First-principles data

Q: What does r2SCAN meta-GGA give for an O atom (bonded to 2 In, 1 Ga and 1 Zn; 3.15 Å from the defect) at an O vacancy (charge +2; the missing O was bonded to 1 In, 1 Ga and 2 Zn; nearest metals Zn at 2.3 Å, Zn at 2.3 Å, Ga at 2.9 Å, Ga at 3.2 Å and In at 3.7 Å) in a-InGaZnO (In:Ga:Zn = 4:2:3) (remark: not checked against measurements; a learned potential made the glass; includes a lasting rearrangement of the glass; without the cell's charged background, about 0.2 eV higher per unit of positive charge; with the core hole its sign may differ)?
A: The initial-state O 1s core-level binding energy shift relative to the O average in the defect-free film is 0.73 eV and the initial-state O 1s core-level shift (CLS) from the same atom's binding energy in the pristine structure is 0.07 eV.

Task: estimate the r2SCAN meta-GGA result for an O atom (bonded to 1 Ga and 3 Zn; 3.38 Å from the defect) at interstitial H (charge -1; as a hydroxyl; nearest metals Ga at 2.3 Å, Zn at 2.4 Å, In at 2.6 Å, Zn at 2.9 Å and In at 3.0 Å) in amorphous InGaZnO4 of low density (4.75 g/cm³) (remark: not checked against measurements; a learned potential made the glass; metals trap two of the electrons, and in HSE06 such forms are almost never as stable as charge +1; without the cell's charged background, about 0.2 eV higher per unit of positive charge; with the core hole its sign may differ).
Answer: initial-state O 1s core-level binding energy shift relative to the O average in the defect-free film 0.21 eV and initial-state O 1s core-level shift (CLS) from the same atom's binding energy in the pristine structure -0.08 eV

Task: estimate the r2SCAN meta-GGA result for an O atom (bonded to 3 In; 3.11 Å from the defect) at an O vacancy holding one H (charge -1; as H on metal; the missing O was bonded to 3 In and 1 Ga; nearest metals In at 1.8 Å, In at 2.4 Å, Ga at 2.6 Å, In at 3.5 Å and In at 3.6 Å) in a-InGaZnO (In:Ga:Zn = 2:1:1) (remark: not checked against measurements; a learned potential made the glass; it may ionize in a larger cell; metals trap two of the electrons, and in HSE06 such forms are almost never as stable as charge +1; includes a lasting rearrangement of the glass; without the cell's charged background, about 0.2 eV higher per unit of positive charge; with the core hole its sign may differ).
Answer: initial-state O 1s core-level binding energy shift relative to the O average in the defect-free film -0.60 eV and initial-state O 1s core-level shift (CLS) from the same atom's binding energy in the pristine structure -0.09 eV

Task: estimate the r2SCAN meta-GGA result for an O atom (bonded to 2 In and 2 Zn; 3.90 Å from the defect) at interstitial H (charge -1; as H on metal; nearest metals In at 1.8 Å, In at 2.5 Å, In at 2.9 Å, In at 3.2 Å and Zn at 3.3 Å) in a-InGaZnO (In:Ga:Zn = 2:1:3) (remark: not checked against measurements; a learned potential made the glass; usually not the lowest form at this charge; without the cell's charged background, about 0.2 eV higher per unit of positive charge; with the core hole its sign may differ).
Answer: initial-state O 1s core-level binding energy shift relative to the O average in the defect-free film -0.24 eV and initial-state O 1s core-level shift (CLS) from the same atom's binding energy in the pristine structure 0.05 eV

Q: What does r2SCAN meta-GGA give for an O atom (bonded to 2 In and 2 Zn; 3.01 Å from the defect) at interstitial H (charge +1; as a hydroxyl; nearest metals Zn at 2.4 Å, Zn at 2.6 Å, Zn at 2.6 Å, Zn at 2.6 Å and Zn at 2.7 Å) in In-Zn-O in the amorphous phase (In:Zn at. ratio 1:2) (remark: not checked against measurements; a learned potential made the glass; the structure isn't a minimum in HSE06; without the cell's charged background, about 0.2 eV higher per unit of positive charge; with the core hole its sign may differ)?
A: The initial-state O 1s core-level binding energy shift relative to the O average in the defect-free film is 0.09 eV and the initial-state O 1s core-level shift (CLS) from the same atom's binding energy in the pristine structure is -0.16 eV.

Q: What does r2SCAN meta-GGA give for an O atom (bonded to 1 In and 2 Ga; 3.10 Å from the defect) at interstitial H (charge +1; as a hydroxyl; nearest metals In at 2.8 Å, Ga at 2.9 Å, In at 2.9 Å, In at 3.1 Å and In at 3.1 Å) in In-Ga-O in the amorphous phase (In:Ga at. ratio 3:1) (remark: not checked against measurements; a learned potential made the glass; includes a lasting rearrangement of the glass; without the cell's charged background, about 0.2 eV higher per unit of positive charge; with the core hole its sign may differ)?
A: The initial-state O 1s core-level binding energy shift relative to the O average in the defect-free film is 0.25 eV and the initial-state O 1s core-level shift (CLS) from the same atom's binding energy in the pristine structure is 0.12 eV.

Task: estimate the r2SCAN meta-GGA result for an O atom (bonded to 3 In and 1 Ga; 3.41 Å from the defect) at an O vacancy (charge 0; the missing O was bonded to 3 In and 1 Ga; nearest metals Ga at 1.7 Å, In at 2.0 Å, In at 2.5 Å, In at 2.7 Å and In at 3.2 Å) in In-Ga-O in the amorphous phase (In:Ga at. ratio 1:1) (remark: not checked against measurements; a learned potential made the glass; it may ionize in a larger cell; with the core hole its sign may differ).
Answer: initial-state O 1s core-level binding energy shift relative to the O average in the defect-free film -0.39 eV and initial-state O 1s core-level shift (CLS) from the same atom's binding energy in the pristine structure -0.20 eV

Task: estimate the r2SCAN meta-GGA result for an O atom (bonded to 1 In and 3 Zn; 2.61 Å from the defect) at an O vacancy (charge 0; the missing O was bonded to 1 In, 1 Ga and 2 Zn; nearest metals Ga at 1.6 Å, In at 1.7 Å, Zn at 2.4 Å, Zn at 2.5 Å and Zn at 3.5 Å) in a-InGaZnO (In:Ga:Zn = 4:1:1) (remark: not checked against measurements; a learned potential made the glass; with the core hole its sign may differ).
Answer: initial-state O 1s core-level binding energy shift relative to the O average in the defect-free film 0.74 eV and initial-state O 1s core-level shift (CLS) from the same atom's binding energy in the pristine structure 0.30 eV

Q: What does r2SCAN meta-GGA give for an O atom (bonded to 4 Zn; 2.60 Å from the defect) at interstitial H (charge -1; as H on metal; nearest metals Ga at 1.6 Å, Zn at 2.0 Å, Zn at 2.8 Å, Zn at 2.9 Å and Zn at 3.1 Å) in Ga-Zn-O in the amorphous phase (Ga:Zn at. ratio 1:5) (remark: not checked against measurements; a learned potential made the glass; usually not the lowest form at this charge; includes a lasting rearrangement of the glass; without the cell's charged background, about 0.2 eV higher per unit of positive charge; with the core hole its sign may differ)?
A: The initial-state O 1s core-level binding energy shift relative to the O average in the defect-free film is -0.19 eV and the initial-state O 1s core-level shift (CLS) from the same atom's binding energy in the pristine structure is -0.05 eV.

Task: estimate the r2SCAN meta-GGA result for an O atom (bonded to 4 In; 3.67 Å from the defect) at interstitial H (charge +1; as a hydroxyl; nearest metals Ga at 2.4 Å, In at 2.6 Å, In at 2.9 Å, In at 3.1 Å and In at 3.3 Å) in a-InGaZnO (In:Ga:Zn = 10:1:1) (remark: not checked against measurements; a learned potential made the glass; includes a lasting rearrangement of the glass; without the cell's charged background, about 0.2 eV higher per unit of positive charge; with the core hole its sign may differ).
Answer: initial-state O 1s core-level binding energy shift relative to the O average in the defect-free film -0.06 eV and initial-state O 1s core-level shift (CLS) from the same atom's binding energy in the pristine structure -0.04 eV

Q: What does r2SCAN meta-GGA give for an O atom (bonded to 2 In and 2 Zn; 2.63 Å from the defect) at an O vacancy holding two H (charge 0; as two H on metals; the missing O was bonded to 4 In; nearest metals In at 2.1 Å, In at 2.2 Å, In at 2.2 Å, In at 2.3 Å and Zn at 3.5 Å) in In-Zn-O in the amorphous phase (In:Zn at. ratio 1:1) (remark: not checked against measurements; a learned potential made the glass; with the core hole its sign may differ)?
A: The initial-state O 1s core-level binding energy shift relative to the O average in the defect-free film is 0.24 eV and the initial-state O 1s core-level shift (CLS) from the same atom's binding energy in the pristine structure is 0.12 eV.

Task: estimate the r2SCAN meta-GGA result for an O atom (bonded to 4 Zn; 2.74 Å from the defect) at interstitial H (charge -1; as H on metal; nearest metals Zn at 1.7 Å, Zn at 1.7 Å, In at 2.6 Å, Zn at 2.8 Å and Zn at 3.0 Å) in In-Zn-O in the amorphous phase (In:Zn at. ratio 1:3) (remark: not checked against measurements; a learned potential made the glass; usually not the lowest form at this charge; includes a lasting rearrangement of the glass; without the cell's charged background, about 0.2 eV higher per unit of positive charge; with the core hole its sign may differ).
Answer: initial-state O 1s core-level binding energy shift relative to the O average in the defect-free film 0.04 eV and initial-state O 1s core-level shift (CLS) from the same atom's binding energy in the pristine structure -0.27 eV